Calculated properties

When an O atom (neighbours Zn at 1.95 Å (which has 3 O), In at 2.10 Å (5 O), In at 2.28 Å (6 O), In at 2.32 Å (5 O); 2.02 Å from the defect) at an O vacancy holding one H (charge +1; as H on metal; the missing O was bonded to 2 In and 2 Zn; nearest metals Zn at 1.9 Å, Zn at 2.0 Å, In at 2.2 Å, In at 2.4 Å and Ga at 3.3 Å) in amorphous In-Ga-Zn-O (In:Ga:Zn = 5:1:3) is calculated with LAK on r²SCAN geometries (remark: such values missed their lab check; a learned potential made the glass), the quadrupole coupling C_Q of ¹⁷O is -2.56 MHz and the field-gradient asymmetry η is 0.01. We ran r²SCAN on a Zn atom (bonded to 4 O; 3.96 Å from the defect) at an O vacancy (charge 0; the missing O was bonded to 4 Zn; nearest metals Zn at 1.7 Å, Zn at 1.7 Å, Zn at 1.8 Å, Zn at 2.4 Å and Zn at 3.2 Å) in non-crystalline In-Zn oxide of metal composition In:Zn = 1:5 (remark: not checked against measurements; a learned potential made the glass; with the core hole its sign may differ) and found that its initial-state Zn 1s binding-energy shift (relative to its element's mean in the defect-free film) is -0.27 eV and its initial-state Zn 1s binding-energy shift (relative to the same atom without the defect) is -0.05 eV. When NH2 adsorbed on Ir(111) precovered with 7.8 CO per nm² (1.03 nm² cell) is calculated with rev-vdW-DF2 (remark: the layer rearranges into a higher form than its reference, and a lower one may exist), the shortest bond from adsorbate N to surface Ir is 2.11 Å and the N-H bond length within the adsorbate is 1.03 Å. When SiHCl3(ads) → SiHCl2(ads) + Cl(ads) on Si-terminated tetragonal WSi2(112), CO-precovered at 9.6 nm⁻² (slab area 1.24 × 10⁻¹⁴ cm² per cell) is calculated with r²SCAN+rVV10//rev-vdW-DF2 (remark: the same calculation in rev-vdW-DF2 missed its lab check on clean surfaces' barriers; the layer has a lower arrangement that the search missed; the surface itself rearranges; counts from the reactant's rearranged layer; the top may be too high, as its layer is in a higher form than the reactant's; the search may have missed a lower arrangement of the layer; may include a further rebuilding of the surface; the layer is metastable), the energy of the transition state relative to the gas-phase reactant is 0.81 eV. We ran B3LYP-D4/C-PCM on the second transition state in the aqueous cleavage of the Ge-Ge bond of Ge(OH)F2-GeH3 (a cluster model of germanium) by water (3 further explicit waters, in pure water, associative path; at this point: Ge-Ge breaks) and found that its Ge-Ge distance (bond to the leaving group) is 3.667 Å and its magnitude of the imaginary frequency is 40 cm-1. We ran HSE on an arsenic-on-oxygen substitution in α-aluminium oxide (N↑ − N↓ equivalent to 0 μB at q = +5 and 1 μB at q = +4) (remark: it has rearranged away from the named sites; an unsure charge correction) and found that its mass-weighted displacement ΔQ between the charge states (+5/+4) is 1.71 amu^½ Å and its largest displacement of an atom between the charge states (+5/+4) is 0.14 Å. We ran rev-vdW-DF2 on the decomposition of surface-bound CH3OH to surface-bound CH3O and H on Ru(0001) with 5.9 coadsorbed CO per nm² (slab area 1.02 × 10⁻¹⁴ cm² per cell) (remark: this method missed its lab check on clean surfaces' barriers) and found that its activation barrier from the adsorbed reactant is 0.98 eV, its reverse activation barrier from the separately adsorbed products is 1.51 eV and its energy of the transition state less that on the clean surface, both relative to the gas is -0.06 eV. We ran PBEsol on r²SCAN geometries on palladium interstitial in amorphous Ti35Al15N50 (largest-void insertion with ionic relaxation, mean of the per-site values) (remark: the same calculation in r2SCAN missed its lab check; a learned potential made the glass; other atoms move most in some hops; the glass settled further at some sites; single hops understate the barrier to diffusion) and found that its barrier of the easiest single hop is 1.27 eV and its solution energy at the easiest hop's saddle (against bulk Pd) is 1.84 eV. When one Pt adatom at the A step of Rh(111), the step with a square microfacet is calculated with r²SCAN+rVV10 (remark: the slab's magnetism may be an artefact), the energy at the step's foot relative to the terrace is -1.188 eV. When an O atom (bonded to 1 Si at 1.60 Å and 1 Al at 1.76 Å with an angle of 131°; 5.1 Å from the defect's centre; 0.5 Å into the amorphous Al2O3 from the interface) at an O vacancy (charge 0; 2.6 Å into the amorphous Al2O3 from the interface) in a stack of a-Al2O3/a-SiO2 stack is calculated with HSE06 ΔSCF (remark: atoms' shifts narrowly missed their lab check; one small model of the interface), the core-level O 1s binding-energy shift (relative to the same atom without the defect) is -0.07 eV. When interstitial H (charge -1; 7.7 Å into the Si0.75Ge0.25 from the interface; nearest its centre are H at 0.0 Å, Si at 1.7 Å and Si at 2.4 Å) in a stack of coherently strained Si on Si0.75Ge0.25(001) is calculated with PBEsol on HSE06 geometries (remark: atoms' shifts narrowly missed their lab check; one small model of the interface), the initial-state Ge 2p binding-energy shift caused by the defect (one atom 4.3 Å from the defect's centre) is -0.56 eV and the initial-state Si 2p binding-energy shift caused by the defect (mean over 5 atoms 4.4 Å from the defect's centre) is -0.21 eV. We ran ωB97M-V//ωB97X-D3(BJ) on gaseous CoCp(C4H6) (name: (butadiene)(cyclopentadienyl)cobalt) (remark: not checked against measurements; a ground state's spin is unsure) and found that its anion vertical detachment energy (the anion is rearranged) is 0.90 eV.